## orthorhombic ordered Hf0.5Ti0.5N in Pmmn, orthorhombic, point defect Ge(Ti), 1 in 8
GGA-PBEsol results
near-Fermi-level density of states (DOS, window half-width ≈ 0.4 eV): 0.329 states/eV per atom